DFT results

a single H adatom on monolayer 1T-ZrS2 | DFT (PBEsol) (remark: the same calculation in r2SCAN+rVV10 missed its lab check on barriers) | minimum activation energy for surface diffusion by hopping 0.418 eV
reaction Si$_2$H$_6$* → 2 SiH$_3$* on Si-terminated NbSi$_2$(10-12) precovered with 7.8 CH$_3$O per nm², lateral cell area: 1.53 nm² | rev-vdW-DF2 (remark: this method missed its lab check on clean surfaces' barriers; the surface itself rearranges; an adsorbed state may be short-lived; it may split as it lands; the barrier may be too low, as DFT didn't follow the whole path) | E$_a$ from the adsorbed reactant 2.95 eV
amorphous SiO$_2$ covered with Si-CH$_3$ at 4.1 per 100 Å², recoil ejection of Si(CH3)2 from the surface, 15.83 eV recoil of Si(CH$_3$)$_2$ as a whole along the outward surface normal, 2 Si-O bonds to the surface, Si 2.64 Å below the highest atom, 1.45 nm² cell, 0 K, single trajectory, departing fragment = kicked atoms plus any ligands still attached, minus any atoms that broke away | r²SCAN molecular dynamics (remark: a learned potential made the glass) | local magnetic moment of the ejected fragment (atomic spheres) at 7.45 fs 0.00 Bohr magnetons | local magnetic moment of the ejected fragment (atomic spheres) at 15.94 fs 0.00 Bohr magnetons | local magnetic moment of the ejected fragment (atomic spheres) at 24.02 fs 0.00 Bohr magnetons | local magnetic moment of the ejected fragment (atomic spheres) at 35.1 fs 0.00 Bohr magnetons | local magnetic moment of the ejected fragment (atomic spheres) at 46.32 fs 0.00 Bohr magnetons | local magnetic moment of the ejected fragment (atomic spheres) at 57.96 fs 0.00 Bohr magnetons
(0001) surface of β-Si$_3$N$_4$ terminated by NH$_2$ (6.0 nm⁻²) and NH (6.0 nm⁻²), etch step (*N)2(*NH)SiCl + HF(g) + H2O(g) → (*N)2SiClF···*NH2 + H2O(g) (HF adding across the Si-N back bond (to *NH), with H2O as the proton's relay), 1.50 nm² slab model | r²SCAN+rVV10 | vibrational zero-point correction to ΔE‡ with respect to the pre-reaction adsorption complex -0.10 eV | zero-point energy correction to the TS energy with respect to the isolated reactants 0.06 eV | zero-point energy correction to the co-adsorption energy of the two reactant molecules 0.16 eV
ZrSi2 (Cmcm), Ca on Si's site, the lowest of the inequivalent sites, rich limits set by the pure elements or spontaneous vacancies, ignoring other compounds | RPBE on r²SCAN geometries (remark: not checked against measurements) | Ca impurity formation energy in the Zr-rich limit, referenced to bulk Ca 1.36 eV | Ca impurity formation energy in the Si-rich limit, referenced to bulk Ca 2.19 eV
silicon, complex formed by substitutional antimony and substitutional tellurium, charge 0, spin 1/2, about C3v symmetry, nucleus: Si with 4 Si at 2.34 to 2.36 Å, 5.75 Å from the atom with the most spin, mean of 3 alike | HSE06 hybrid DFT (remark: the cell is far too small for this state; the isotropic part lacks core polarization) | A$_{iso}$(²⁹Si) -21.7 MHz | anisotropic ²⁹Si hyperfine constant b (A∥ = a + 2b) -0.33 MHz
heavily thallium-doped 4H-SiC (P6_3mc) with 1.56% carbon-site substitution (7.6×10²⁰ cm⁻³), neutral impurity under periodic boundary conditions, hexagonal-layer site surrounded by 4 Si, site-symmetry group 3m, cell held at the undoped r2SCAN lattice, without spin-orbit coupling | HSE06 on r²SCAN geometries (remark: not checked against measurements; another form is close in energy, and other methods may prefer it) | calculated doping-induced band gap change between the host-like band edges 0.130 eV
C (Fd-3m), Na on C's site, charge -1, spin 1, about C2v symmetry | DD-PBE0 on HSE06 geometries (remark: such values missed their lab check; not corrected for spin contamination) | spin-spin contribution to the zero-field splitting D -2775 MHz | magnitude of the transverse zero-field splitting from dipolar spin-spin coupling alone 769 MHz
oxygen vacancy near the a-La$_2$O$_3$/a-HfO$_2$ interface, distance to interface 1 = 0.5 Å, in a-HfO$_2$, nearest neighbors 2 × Hf, 2 × La | r2SCAN meta-GGA (remark: one site in one model; a lower structure may be missing; the same calculation in HSE06 missed its lab check) | effective correlation energy U_eff at charge state +1 0.15 eV
RuTi (#221), beryllium diffusing by the vacancy mechanism, substitutional on the Ru site, paired with V_Ru | r2SCAN meta-GGA (remark: not checked against measurements; a structure wasn't relaxed in its final electronic state; an upper bound; activation energies built on it missed their lab check) | migration energy for three-dimensional diffusion 4.16 eV
interstitial O near the interface of HfO2/SiO2 on Si(001), 0.8 Å into the Si from interface 1, the upper (001) face of Si against SiO2, bonded to 2 Si at charge 0, bonded to 2 Si at charge -2, Fermi level at the VBM of Si, against O2 molecules | HISS (remark: one site in one model; the defect moves or rebonds away from this site; not converged with the cell's size; its depth differs with its charge; not checked against measurements) | E$_f$ (q = -2) -1.58 eV
Al segregated to the Σ17 (530)[001] symmetrical tilt grain boundary in body-centered cubic Mo, replacing Mo, 1.15 solute atoms per nm² | r2SCAN meta-GGA | d$_{min}$(Al-Mo) 2.70 Å | net Bader charge of the Al solute atom 0.93 e | grain boundary expansion relative to the clean boundary, measured along the boundary normal -0.01 Å
theta-alumina, complex formed by a magnesium atom occupying an aluminum lattice site and a silicon atom occupying an aluminum lattice site, charge-state-specific ground-state geometry | HSE06 hybrid DFT (remark: not checked against measurements) | ΔE$_f$ (q = 0) at a hydrostatic volume change ΔV/V$_0$ = -1.5% 58 meV | ΔE$_f$ (q = 0) at a hydrostatic volume change ΔV/V$_0$ = +1.5% -60 meV | strain-induced shift in formation energy under -2% in-plane biaxial strain on (001), charge state q = 0 176 meV | strain-induced shift in formation energy under +2% in-plane biaxial strain on (001), charge state q = 0 -187 meV | ΔE^f (q = 0, σ ∥ [100], ε = -1%) 30 meV | ΔE^f (q = 0, σ ∥ [100], ε = +1%) -31 meV
3C-silicon carbide, carbon interstitial, 3C polytype, charge +2, D2d symmetry | HSE06 at r²SCAN's lattice | d(C–C) at the defect 1.257 Å
tungsten mononitride (#221), V_W–Ar complex | RPBE on rescaled r²SCAN geometries (remark: not checked against measurements; the lowest interstitial has a host atom off its site, which may take a high barrier to reach; in the undisturbed crystal it would dissolve less, bind to vacancies much more strongly and perhaps move faster; the small cell strains the interstitial, raising its energy) | log10 of the vacancy concentration per host atom required to trap 50% of the Ar at 100 °C -75.2 | log10 of the vacancy concentration per host atom required to trap 50% of the Ar at 400 °C -41.8 | log10 of the vacancy concentration per host atom required to trap 50% of the Ar at 800 °C -26.3
amorphous In-Ga oxide (In:Ga = 1:2), O atom (bonded to 2 In and 2 Ga; 3.92 Å from the defect) at interstitial H (charge -1; as a hydroxyl; nearest metals Ga at 2.4 Å, In at 2.8 Å, Ga at 2.9 Å, Ga at 3.1 Å and Ga at 3.4 Å) | LAK on r²SCAN geometries (remark: such values missed their lab check; a learned potential made the glass; metals trap two of the electrons, and in HSE06 such forms are almost never as stable as charge +1) | C_Q (e²qQ/h) of ¹⁷O 1.63 MHz